Hf$_{2}$TiC$_{3}$ (hafnium titanium carbide) (space group P-3m1); MS-PBEl; D(E) averaged from about 0.4 eV below to about 0.4 eV above E$_{F}$ 0.146 states/eV per atom